According to LAK on r2SCAN geometries, an H on metal at an O vacancy holding one H (charge +1) in amorphous InGaZnO$_{4}$ cooled from the melt at 270 K/ps (remark: such values missed their lab check, which had only other elements; a learned potential made the glass; some sites include a lasting rearrangement of the glass) has a size of the quadrupole coupling C_Q of ²H (mean over 24 sites) of 0.064 MHz, a size of the quadrupole coupling C_Q of ²H (lowest of 24 sites) of 0.031 MHz, a size of the quadrupole coupling C_Q of ²H (highest of 24 sites) of 0.094 MHz, a scatter (1σ) of the size of the quadrupole coupling C_Q of ²H (over 24 sites) of 0.016 MHz, a size of the quadrupole coupling C_Q of ²H (mean over the 4 sites where it's bonded to 1 Ga) of 0.080 MHz and a size of the quadrupole coupling C_Q of ²H (mean over the 4 sites where it's bonded to 1 Ga and 1 Zn) of 0.072 MHz.